With r2SCAN, we obtain for an In atom (neighbours O at 2.06, 2.12, 2.13 and 2.19 Å; H at 1.86 Å; nearest metal In at 3.16 Å; 1.86 Å from the defect) at interstitial H (charge -1; as H on metal; nearest metals In at 1.9 Å, In at 2.2 Å, Ga at 2.6 Å, Ga at 2.6 Å and Zn at 2.8 Å) in amorphous InGaZnO4 (remark: not checked against measurements; a learned potential made the glass; usually not the lowest form at this charge; without the cell's charged background, about 0.2 eV higher per unit of positive charge; with the core hole its sign may differ) an In 1s binding energy shift in the initial-state approximation, relative to the In mean in the pristine film of -0.12 eV and an initial-state In 1s core-level shift (CLS) from the same atom's binding energy in the pristine structure of -0.21 eV.